First-principles data

| formula | case | functional | remark | result |
|---|---|---|---|---|
| the gas-phase abstraction IrCl3 + H → IrCl2 + HCl | - | transition-state theory with Eckart tunneling on ωB97M-V//ωB97X-D3(BJ) | not checked against measurements; in ωB97M-V at 300 °C it's limited by collisions, so only an upper bound; overstated, as the saddle lies below the reactants; strong spin-orbit coupling is left out | log10(k∞/k_coll) at 100 °C 0.0; log10(k∞/k_coll) at 200 °C 0.0; log10(k∞/k_coll) at 300 °C 0.0; log10(k∞/k_coll) at 400 °C 0.0 |
| bare W(110) | reaction Si(nPr)(OMe)3 → C6H15O3Si* + H* (by C-H scission; Si(nPr)(OMe)3 = trimethoxy(propyl)silane), 1.13 nm² cell, gas at 10 Pa | transition-state theory on rev-vdW-DF2//r2SCAN+rVV10 | this method missed its lab check on sticking probabilities; with estimated vibrations | lg of the reactive collision probability at the surface at 250 °C 0.0 |
| gas-phase protolysis CoCp2 + CH3OH → Co(CH3O)Cp + CpH | - | transition-state theory with Eckart tunneling on ωB97M-V//ωB97X-D3(BJ) | this method missed its lab check on rates; needs a change of spin, so may be far slower | log10 of the reaction probability per collision (100 °C, quartet path, high-pressure limit) -13.7; log10 of the reaction probability per collision (200 °C, quartet path, high-pressure limit) -11.6; log10 of the reaction probability per collision (300 °C, quartet path, high-pressure limit) -10.2; log10 of the reaction probability per collision (400 °C, quartet path, high-pressure limit) -9.2 |
| the gas-phase protolysis Si(CH3)3(N(CH3)2) + CH3OH → Si(CH3)3(OCH3) + HN(CH3)2 | - | transition-state theory with Eckart tunneling on ωB97M-V//ωB97X-D3(BJ) | this method missed its lab check on rates | log10(k∞/k_coll) at 100 °C -16.2; log10(k∞/k_coll) at 200 °C -14.0; log10(k∞/k_coll) at 300 °C -12.6; log10(k∞/k_coll) at 400 °C -11.5 |
| amorphous Al2O3 with 7.2 OH per nm² | reaction OH* + benzotriazole → C6H4N3* + H2O, 1.11 nm² cell, gas at 10 Pa | transition-state theory on optB88-vdW//r2SCAN+rVV10 | r2SCAN+rVV10 missed its lab check on sticking probabilities; a higher saddle may lie on the way; one patch of a glass that a learned potential made; other bonds change too; the slab has a lower form | lg of the reactive collision probability at the surface at 250 °C -1.0 |
| amorphous SiO2 with 4.1 OH per nm², carrying the product of O-H* + MoO2Br2 → O-MoO2Br* + HBr | reaction MoO2Br* + H2 → MoHO2* + HBr, 1.45 nm² slab cell, gas phase at 10 Pa | transition-state theory on rev-vdW-DF2//r2SCAN+rVV10 | not checked against measurements; no saddle was found; one patch of a glass that a learned potential made; the reference surface relaxed to a lower form; the slab has a lower form | lg of the reactive collision probability at the surface at 250 °C -13.2 |
| hydroxylated m-ZrO2(-111), bridging OH coverage 4.5 nm⁻² | reaction [C4H9S]* + MoCl5 → Cl* + [C4H9S]MoCl4 at a full inhibitor layer of butanethiol (bound by BuSH + OH* → C4H9S* + H2O; 3.0 per nm²), 1.33 nm² slab cell, gas phase at 10 Pa | transition-state theory on r2SCAN+rVV10 | not checked against measurements; no saddle was found; the products lie above the transition state; with estimated vibrations | lg of the reactive collision probability at the surface at 400 °C 0.0 |
| bare molybdenum(110) | reaction Mo(C6H6)2 → C12H11Mo* + H* (by C-H scission) at a full inhibitor layer of bis(dimethylamino)dimethylsilane (bound by SiMe2(NMe2)2 → SiC6H17N2* + ½ H2; 2.0 per nm²), 1.54 nm² slab cell, gas phase at 10 Pa | transition-state theory on rev-vdW-DF2//r2SCAN+rVV10 | not checked against measurements; a structure isn't fully relaxed; an unconfirmed saddle; the inhibitors move aside, over an unknown barrier; with estimated vibrations | lg of the reactive collision probability at the surface at 250 °C -16.4 |
| ligand-exchange pathway from WF6 + Al(CH3)3 to W(CH3)F5 + Al(CH3)2F in the gas phase | - | transition-state theory with Eckart tunneling on ωB97M-V//ωB97X-D3(BJ) | not checked against measurements | log10(k∞/k_coll) at 100 °C -8.8; log10(k∞/k_coll) at 200 °C -8.1; log10(k∞/k_coll) at 300 °C -7.6; log10(k∞/k_coll) at 400 °C -7.2 |
| protolytic elimination of HCl from SiH2Cl2 + CH3OH to form SiH2ClOCH3 in the gas phase | - | transition-state theory with Eckart tunneling on ωB97M-V//ωB97X-D3(BJ) | this method missed its lab check on rates; part of the path wasn't followed, so the barrier may be higher | log10(k∞/k_coll) at 100 °C -10.4; log10(k∞/k_coll) at 200 °C -9.2; log10(k∞/k_coll) at 300 °C -8.5; log10(k∞/k_coll) at 400 °C -7.9 |
| the gas-phase oxidative addition Ru(CH2CHCH2)2 + SiH2Cl2 → RuH(CH2CHCH2)2(SiHCl2) | - | transition-state theory with Eckart tunneling on ωB97M-V//ωB97X-D3(BJ) | this method missed its lab check on rates; in ωB97M-V at 300 °C it's limited by collisions, so only an upper bound; overstated, as the saddle lies below the reactants; may be far slower at low pressure | log10(k∞/k_coll) at 100 °C 0.0; log10(k∞/k_coll) at 200 °C 0.0; log10(k∞/k_coll) at 300 °C 0.0; log10(k∞/k_coll) at 400 °C 0.0 |
| non-crystalline TiO2 with 4.1 surface OH groups per square nanometer | reaction C4H10O3P* + H2 → BuPO3H2 + H* at a full inhibitor layer of butylphosphonic acid (bound by BuPO3H2 + OH* → PC4H10O3* + H2O; 3.4 per nm²), 1.46 nm² slab cell, gas phase at 10 Pa | transition-state theory on r2SCAN+rVV10 | this method missed its lab check on layers' densities and losses; a lower path may exist; no saddle was found; one patch of a glass that a learned potential made | lg of the reactive collision probability at the surface at 250 °C -28.0 |
| bare amorphous HfO2 | reaction [C6H5N]H* + MoCl5 → [C6H5N]MoCl4* + HCl at a full inhibitor layer of aniline (bound by aniline → C6H6N* + H*; 1.7 per nm²), less one molecule per cell,, 1.19 nm² cell, gas at 10 Pa | transition-state theory on rev-vdW-DF2//r2SCAN+rVV10 | not checked against measurements; an upper limit; one patch of a glass that a learned potential made; the reference layer relaxed to a lower form; with estimated vibrations | lg of the reactive collision probability at the surface at 400 °C 0.0 |
| protolytic elimination of HBr from TiBr4 + H2O2 to form Ti(OOH)Br3 in the gas phase | - | transition-state theory with Eckart tunneling on ωB97M-V//ωB97X-D3(BJ) | this method missed its lab check on rates | log10(k∞/k_coll) at 100 °C -8.0; log10(k∞/k_coll) at 200 °C -7.4; log10(k∞/k_coll) at 300 °C -7.0; log10(k∞/k_coll) at 400 °C -6.6 |
| the gas-phase reaction HCl + Si(OSiH3)3 → H + SiCl(OSiH3)3 | second reactant: a molecular model of an E′ centre, which is a threefold Si with an unpaired electron; surface modeled: silica | transition-state theory with Eckart tunneling on ωB97M-V//ωB97X-D3(BJ) | not checked against measurements | log10(k∞/k_coll) at 100 °C -9.4; log10(k∞/k_coll) at 200 °C -8.2; log10(k∞/k_coll) at 300 °C -7.4; log10(k∞/k_coll) at 400 °C -6.9 |
| the gas-phase addition RuO4 + H2 → RuH(O)3(OH) | - | transition-state theory with Eckart tunneling on ωB97M-V//ωB97X-D3(BJ) | not checked against measurements; may be far slower at low pressure | log10(k∞/k_coll) at 100 °C -33.7; log10(k∞/k_coll) at 200 °C -28.4; log10(k∞/k_coll) at 300 °C -24.2; log10(k∞/k_coll) at 400 °C -21.1 |
| bare TiN(100) surface | reaction Mo(C6H6)2 → C12H11Mo* + H* (by C-H scission, on the surface's metal atoms) at a full inhibitor layer of aniline (bound by aniline → C6H6N* + ½ H2; 4.5 per nm²), less one molecule per cell,, 1.78 nm² slab cell, gas phase at 10 Pa | transition-state theory on rev-vdW-DF2//r2SCAN+rVV10 | not checked against measurements; a structure isn't fully relaxed; other bonds change too; with estimated vibrations | lg of the reactive collision probability at the surface at 250 °C -8.1 |
| bare Ru(0001) | reaction Ru(dmbd)(CO)3 → Ru(dmbd)(CO)2* + CO* (Ru(dmbd)(CO)3 = tricarbonyl(2,3-dimethylbutadiene)ruthenium) at a full inhibitor layer of acetylacetone (enol) (bound by Hacac → C5H7O2* + ½ H2; 2.5 per nm²), less one molecule per cell,, 1.57 nm² cell, gas at 10 Pa | transition-state theory on rev-vdW-DF2//r2SCAN+rVV10 | not checked against measurements; a higher saddle may lie on the way; an upper limit; the rate leaves out the wait in a deeper state, so may be far too fast; with estimated vibrations | lg of the reactive collision probability at the surface at 250 °C 0.0 |
| Cu2O(100) with 5.6×10¹⁴ cm⁻² bridging OH (copper native oxide model) | reaction O-H* + MoCl5 → O-MoCl4* + HCl at a full inhibitor layer of aniline (bound by aniline + OH* → C6H6N* + H2O; 4.2 per nm²), less one molecule per cell,, 1.43 nm² slab cell, gas phase at 10 Pa | transition-state theory on rev-vdW-DF2//r2SCAN+rVV10 | not checked against measurements; an unconfirmed saddle; with estimated vibrations | lg of the reactive collision probability at the surface at 400 °C -3.2 |
| gas-phase reaction Ru(tmm)(CO)2 + Si(CH3)(OSiH3)3 → Ru(Si(OSiH3)3)(CH3)(tmm)(CO)2 | second reactant: a molecular model of a methyl; surface modeled: a low-k organosilicate; tmm: trimethylenemethane | transition-state theory with Eckart tunneling on ωB97M-V//ωB97X-D3(BJ) | not checked against measurements; the pair has a much lower bound form, so the molecule may stay on the site instead | log10(k∞/k_coll) at 100 °C -11.7; log10(k∞/k_coll) at 200 °C -10.8; log10(k∞/k_coll) at 300 °C -10.3; log10(k∞/k_coll) at 400 °C -9.8 |
| abstraction TaF5(g) + SiH3(g) → TaF4(g) + SiH3F(g) | - | transition-state theory with Eckart tunneling on ωB97M-V//ωB97X-D3(BJ) | not checked against measurements; strong spin-orbit coupling is left out | log10(k∞/k_coll) at 100 °C -5.6; log10(k∞/k_coll) at 200 °C -5.3; log10(k∞/k_coll) at 300 °C -5.1; log10(k∞/k_coll) at 400 °C -4.9 |
| gas-phase silylation Al(CH3CH(CH3)O)(CH3)2 + SiH4 → Al(CH3CH(CH3)O)(SiH3)(CH3) + CH4 | - | transition-state theory with Eckart tunneling on ωB97M-V//ωB97X-D3(BJ) | not checked against measurements | log10(k∞/k_coll) at 100 °C -26.0; log10(k∞/k_coll) at 200 °C -21.6; log10(k∞/k_coll) at 300 °C -18.6; log10(k∞/k_coll) at 400 °C -16.4 |
| the gas-phase oxidative addition PtCl2(CO) + HI → PtHCl2I(CO) | - | transition-state theory with Eckart tunneling on ωB97M-V//ωB97X-D3(BJ) | this method missed its lab check on rates; overstated, as the saddle lies below the reactants; may be far slower at low pressure | log10(k∞/k_coll) at 100 °C -0.2; log10(k∞/k_coll) at 200 °C -0.8; log10(k∞/k_coll) at 300 °C -1.3; log10(k∞/k_coll) at 400 °C -1.6 |
| a-Si3N4 surface bearing 4.3 NH2 groups and 4.3 NH groups per nm² | reaction N-H* + SiCl4 → N-SiCl3* + HCl, 1.16 nm² slab cell, gas phase at 10 Pa | transition-state theory on ωB97M-V//r2SCAN+rVV10 | r2SCAN+rVV10 missed its lab check on sticking probabilities; its edge-sharing tetrahedra may be unusually reactive; one patch of a glass that a learned potential made; the slab has a lower form | lg of the reactive collision probability at the surface at 250 °C -1.5 |
| gas-phase reaction Hf(MeCp)2(CH3)2 + SiH3NHSiH3 → Hf(N(SiH3)2)(MeCp)(CH3)2 + MeCpH | second reactant: a molecular model of an imide bridge; surface modeled: silicon nitride; MeCpH: 1-methylcyclopentadiene | transition-state theory with Eckart tunneling on ωB97M-V//ωB97X-D3(BJ) | not checked against measurements | log10(k∞/k_coll) at 100 °C -25.0; log10(k∞/k_coll) at 200 °C -21.3; log10(k∞/k_coll) at 300 °C -18.8; log10(k∞/k_coll) at 400 °C -17.0 |
| ligand-exchange pathway from MoOCl3 + Si2H6 to MoH(O)Cl2 + SiH3SiH2Cl in the gas phase | - | transition-state theory with Eckart tunneling on ωB97M-V//ωB97X-D3(BJ) | not checked against measurements | log10(k∞/k_coll) at 100 °C -13.2; log10(k∞/k_coll) at 200 °C -11.6; log10(k∞/k_coll) at 300 °C -10.5; log10(k∞/k_coll) at 400 °C -9.8 |
| homogeneous gas-phase silylation step IrH(CO)4 + SiH4 → Ir(SiH3)(CO)4 + H2 | - | transition-state theory with Eckart tunneling on ωB97M-V//ωB97X-D3(BJ) | not checked against measurements | log10(k∞/k_coll) at 100 °C -37.7; log10(k∞/k_coll) at 200 °C -30.7; log10(k∞/k_coll) at 300 °C -26.0; log10(k∞/k_coll) at 400 °C -22.7 |
| the gas-phase reaction MoO2Br2 + cyclo[NHSiH2NHSiH2] → MoO2(NHSiH2NHSiH2Br)Br | second reactant: a molecular model of a silazane ring of two Si; surface modeled: silicon nitride | transition-state theory with Eckart tunneling on ωB97M-V//ωB97X-D3(BJ) | not checked against measurements; a structure keeps a stray imaginary mode; overstated, as the saddle lies below the reactants | log10(k∞/k_coll) at 100 °C -6.1; log10(k∞/k_coll) at 200 °C -6.2; log10(k∞/k_coll) at 300 °C -6.2; log10(k∞/k_coll) at 400 °C -6.2 |
| the gas-phase reaction Ru(EtCp)(dmpd) + C6H5OH → Ru(OC6H5)(dmpd) + EtCpH | second reactant: a molecular model of a phenolic hydroxyl; surface modeled: an oxidised carbon mask, or a resist; EtCpH: 1-ethylcyclopentadiene, dmpd: 2,4-dimethylpentadienyl | transition-state theory with Eckart tunneling on ωB97M-V//ωB97X-D3(BJ) | not checked against measurements | log10(k∞/k_coll) at 100 °C -28.4; log10(k∞/k_coll) at 200 °C -23.9; log10(k∞/k_coll) at 300 °C -21.0; log10(k∞/k_coll) at 400 °C -18.9 |
| amorphous WO3 with 4.1 OH/nm² (model of the native oxide on W) | reaction O-H* + Si(nPr)(OMe)3 → O-Si(nPr)(OMe)2* + MeOH (Si(nPr)(OMe)3 = trimethoxy(propyl)silane), 1.46 nm² slab cell, gas phase at 10 Pa | transition-state theory on optB88-vdW//r2SCAN+rVV10 | r2SCAN+rVV10 missed its lab check on sticking probabilities; a higher saddle may lie on the way; an upper limit; no saddle was found; one patch of a glass that a learned potential made | lg of the reactive collision probability at the surface at 250 °C 0.0 |
| non-crystalline Ta2O5 with 4.7 surface OH groups per square nanometer | reaction O-H* + MoO2Br2 → O-MoO2Br* + HBr, 1.27 nm² slab cell, gas phase at 10 Pa | transition-state theory on r2SCAN+rVV10 | this method missed its lab check on sticking probabilities; a lower path may exist; one patch of a glass that a learned potential made; the slab has a lower form; with estimated vibrations | lg of the reactive collision probability at the surface at 250 °C 0.0 |
| formation of W(NH2)(OH)F4 from WOF4 and NH3 via gas-phase addition | - | transition-state theory with Eckart tunneling on ωB97M-V//ωB97X-D3(BJ) (ωB97X-V for some structures) | not checked against measurements; may be far slower at low pressure | log10(k∞/k_coll) at 100 °C -18.8; log10(k∞/k_coll) at 200 °C -15.7; log10(k∞/k_coll) at 300 °C -13.6; log10(k∞/k_coll) at 400 °C -12.2 |